Compound	Symmetry	Case	Theory	Remark	E_vac − EF [eV]
Al3Sc2Ge2	-	(100) slab, ~10 Å thick, indexed on the ordered crystal's axes	mBEEF	-	4.17
Y5Te	-	(110) slab, thickness ≈ 13 Å, La substituted for the outermost Y	DFT (r2SCAN)	-	2.90
ScMnSi	P4/nmm	(100) surface, 7.5 Å film	DFT (r2SCAN)	doubtful	3.77
RuZr3O	-	(110) slab, film thickness ~9 Å, plane indexed on the ordered lattice, Ti replacing the outermost Zr atoms	DFT (PBEsol)	-	3.43
Sc3Ru2Cu	P4/mmm	(110) surface, 9.1 Å film	r2SCAN+rVV10	-	4.10
Pt3Mn2Ti(010) surface	Cmmm, #65	thickness t = 11.8 Å	DFT (PBEsol)	not the ground state	4.63
Al3ZnMg3(0001) surface	P63/m, #176	thickness t = 11.7 Å	hybrid DFT (HSE06)	-	3.76
Ta5Ru	Cmmm	(010) surface, 6.8 Å film	DFT (PBEsol)	-	4.91
AlPt4Sc2Ge(010) surface	Amm2, #38	thickness t = 5.3 Å	r2SCAN+SOC	-	4.13
MnFe6Al5	-	(010) film, about 12 Å thick ({110} on the underlying cubic axes)	DFT (LDA)	-	4.74
ZnRh5W4(101) surface	P4/mmm, #123	thickness t = 5.4 Å	DFT (PBEsol)	-	4.39
AgAuSc(100) surface	P4/nmm, #129	thickness t = 7.0 Å	DFT (r2SCAN)	-	3.69
Al3Ag(100) surface	P4/nmm, #129	thickness t = 12.9 Å	DFT (LDA)	-	4.36
Bi2Sb2Se3Te3	-	As-for-Se substitution (3-fold site) in a sheet, substituted fraction x = 1/6	PBEsol+D3	doubtful	5.29
Bi4Ni(100) surface	P4/nbm, #125	thickness t = 13.0 Å	DFT (r2SCAN)	-	3.96
NbLi2F6(10-10) surface	P-31m, #162	thickness t = 8.6 Å	DFT (r2SCAN)	doubtful: a missing or small moment may come from starting with too little spin, or none	2.80
InAgBa4(101) surface	P4/mmm, #123	thickness t = 15.9 Å	HISS	-	2.27
IrTaHf2(110) surface	P4/mmm, #123	thickness t = 6.9 Å	DFT (PBEsol)	-	4.35
Ca2Fe2Ge2N	C2/m	(010) surface, 7.9 Å film	WC	-	3.42
ZnIr2Sc3(101) surface	P4/mmm, #123	thickness t = 9.1 Å	hybrid DFT (HSE06)	-	3.49
InNiSc2(110) surface	P4/mmm, #123	thickness t = 11.2 Å	DFT (LDA)	-	3.93
ScIBr	P21/m, #11	two-dimensional (2D) nanosheet, 4 monolayers	DFT (r2SCAN)	-	3.26
Zn2Au2MgSr(11-20) surface	P-3m1, #164	thickness t = 4.5 Å	DFT (r2SCAN)	-	3.78
Sr2RhZn	R3m	(11-20) surface, 6.5 Å film	DFT (PBEsol)	-	3.06
Cu2NiSr(10-10) surface	R-3m, #166	thickness t = 4.7 Å	DFT (r2SCAN)	-	3.13
TaWS4	Pmmn	sheet, 2 layers	MS-PBEl	-	5.87
PdCoRh2Sc4(10-10) surface	R-3m, #166	thickness t = 6.5 Å	HISS	-	3.27
In2Hf(001) surface	I41/amd, #141	thickness t = 20.1 Å	DFT (r2SCAN)	-	3.88
TaNiGe	Pnma	(100) surface, 12.4 Å film	DFT (LDA)	-	4.86
GaCuAu4(010) surface	Cmmm, #65	thickness t = 21.7 Å	DFT (r2SCAN)	-	4.83
CuAuZr(100) surface	I4mm, #107	thickness t = 8.5 Å	DFT (r2SCAN)	-	3.95
Ni2Ti3(110) surface	P4/mmm, #123	thickness t = 8.4 Å	hybrid DFT (HSE06)	-	3.97